Simulation summary

| compound | case | method | remark | conduction band minimum below the vacuum level [eV] |
|---|---|---|---|---|
| chromium sulfur bromide | sheet | r2SCAN | - | 5.6 |
| CdI2 | sheet | HSE06@PBE | - | 3.5 |
| gallium(II) sulfide | sheet, uniaxially strained in-plane by +1%, normal to a shortest lattice vector, remaining dimensions unchanged | HSE06@PBE | - | 3.7 |
| hafnium disulphide | sheet, at the lattice parameters of HfSe₂ | PBE | - | 5.0 |
| platinum diselenide | sheet | PBE | - | 4.4 |
| W₂Mo₂S₇Se | sheet, +0.5% equibiaxial in-plane strain | PBEsol | doubtful | 4.1 |
| vanadium(III) oxybromide | sheet | r2SCAN+rVV10 | - | 5.3 |
| Bi₂Sb₄Se₆Te₃ | sheet | LDA | - | 5.2 |